DFT results

At the DFT-r2SCAN level, the (111) surface of Cu12ZnAl2GeS16 (I-42m) shows a surface energy per unit area of 0.61 J m-2.

According to isotropic Eliashberg theory in r2SCAN, Nb₂MoAl (P4₂/mmc) (spin-orbit: if heavy) has an isotropic Eliashberg T_c (r2SCAN, SOC-corrected where applicable) of 16.3 K.

According to r2SCAN+rVV10, Cs2ZrO3 (Cmcm) has an average volume per atom of 21.3 Å^3/atom.

According to r2SCAN+rVV10, Mg₃Zr₄N₇ (C2/m) has an incompressibility of 215 GPa.

At the DFT-r2SCAN level, KLa₃Se₄ (R3̄m) (spin-orbit: if heavy) shows a smallest principal value of the phonon-limited resistivity tensor at room temperature of 51.18 μΩ·cm, an electrical resistivity anisotropy ratio (max/min) of 14.93, a Ziman resistivity ρ_e-ph at T = 77 K (r²SCAN plus SOC correction, if any) of 15.05 μΩ·cm, a temperature coefficient of the phonon-limited resistivity at room temperature (r2SCAN, with any spin-orbit correction) of 0.346 % per K, a r2SCAN Drude scattering time τ of electrons at room temperature, including any SOC correction of 8.8 fs and a plasma frequency ω_p (r²SCAN, with any spin-orbit correction) of 2.73 eV.

According to Boltzmann equation in PET-OMat, on a structure that the potential relaxed and DFT didn't, FeTaO₄ (Cmmm) (temperature: 300, grain: 20) has an average lattice thermal conductivity at room temperature for a grain size of 20 nm (BTE, machine-learning potential) of 6.05 W/(m·K).

According to r2SCAN+U, CaFeF₅ (C2/c) has a total magnetic moment per atom of 0.00 μB/atom.

According to DFT-r2SCAN, Sc3Zr3TaN8 (C2/m) has a density of 6.36 g cm⁻³, a ΔE vs. competing phases of 32 meV/atom, a cohesive energy per atom of 6.93 eV per atom and an electronic density of states at the Fermi level N(E_F) of 0.15 per eV per atom.

At the r2SCAN, for the best-conducting or the mean polarisation level, TaZn₂Ga (P4/mmm) (remark: above a zero of ε1 at 1.22 eV that is too damped to count) shows a lowest plasmon energy (best-conducting or mean polarization) of 16.41 eV.

At the DFT-HSE06 level, Tl4Al3Ge3O12F (P-43n) shows a theoretical energy gap of 4.85 eV.

At the DFT-HSE06 level, Sc₂Sn₃TeO₁₂ (Cmm2) shows a theoretical energy gap of 3.39 eV.

According to DFT-HSE06, NaPa₃O₈ (Pm3̄m) has an E_form of -3.59 eV per atom.

At the r2SCAN, of the electrons alone, at long wavelengths level, MgAl2Ti3O10 (P-1) shows an optical anisotropy Δn of 0.115 and an optical refractive index of 2.162.

According to r2SCAN+rVV10, KTlSe (P2₁/m) has a density of 5.31 g cm⁻³, a ΔE vs. competing phases of -21 meV/atom and a cohesive energy per atom of 2.87 eV per atom.

According to DFT-r2SCAN, Ti₃MoC₄ (Cmmm) has an average volume per atom of 10.1 Å^3/atom.

At the DFT-r2SCAN level, RhAl₃ (P6₃/mmc) shows an E_form of -0.69 eV per atom.

At the DFT-r2SCAN level, Ti₂CuB₃ (Cmcm) shows an average volume per atom of 9.6 Å^3/atom.

At the derived from AMSET without the carriers' screening of phonons (r2SCAN's bands fitted to HSE06's, with spin-orbit coupling), and from the phonons' Boltzmann equation (r2SCAN+rVV10) level, BaCu₂SnSe₄ (Ama2) shows a p-type zT_max at room temperature using the computed κ_lat of 0.15.

According to r2SCAN+rVV10, GeSi3 (R3m) has a total magnetic moment per atom of 0.00 μB/atom.

According to r2SCAN+U, Mg₆ZnVO₈ (P4/mmm) has a density of 4.27 g cm⁻³ and a ΔE vs. competing phases of 54 meV/atom.

Measurements on Tl2GeTe3 (orthorhombic) find a density of 7.61 g/cm³ (single crystal, calculated from lattice parameters, X-ray). According to DFT-r2SCAN, Tl₂GeTe₃ (Pnma) has a density of 7.06 g cm⁻³, a ΔE vs. competing phases of -9 meV/atom and a cohesive energy per atom of 2.74 eV per atom.

At the r2SCAN+rVV10 level, Cd3SeS2 (Fdd2) shows an average volume per atom of 26.1 Å^3/atom.

According to r2SCAN+rVV10, Ba₂HfTe₂Se₂ (Pbam) has a modulus of rigidity (G) of 23 GPa and an E of 57 GPa.

According to DFT-r2SCAN, γ-LaB₃O₆ has an incompressibility of 160 GPa.

According to DFT-r2SCAN, Mo₅IrB₄ (P4/m) has an average volume per atom of 11.3 Å^3/atom.

According to r2SCAN+rVV10, SiAs₄S₈ (I4̄) has an incompressibility of 19 GPa.

According to r2SCAN+rVV10, Pt₂ThSe₄ (Cmmm) has an average volume per atom of 24.5 Å^3/atom.

At the r2SCAN+rVV10 level, the (001) Ba₄ZnGaN₄ surface (I4₁/amd) (remark: perhaps lowered by a distortion) shows a surface energy per unit area of 0.65 J m-2.

According to perturbation theory (r2SCAN), AcCoC₂ (P4₁) (temperature: 600, bands: hse06, carriers: electrons, doping: 19) has an ε_inf specified in the AMSET settings of 23.6.

At the r2SCAN+rVV10 level, CuCdMnPtO6 (Pmma) shows an incompressibility of 208 GPa.

According to DFT-r2SCAN, ordered Sn₀.₃Ge₀.₅Si₀.₂O₂ (P2) has an average volume per atom of 9.8 Å^3/atom.

According to Boltzmann equation in the hybrid HSE06, V2SiO5 (Fddd) (temperature: 600) (remark: without scattering by spins) has an average κ_L at 600 K (HSE06, BTE) of 7.61 W/(m·K), a lowest directional lattice thermal conductivity at 600 K from the Boltzmann transport equation with HSE06 of 4.33 W/(m·K) and a ratio of largest to smallest principal lattice thermal conductivity at 600 K from the phonon Boltzmann equation at the HSE06 level of 2.15.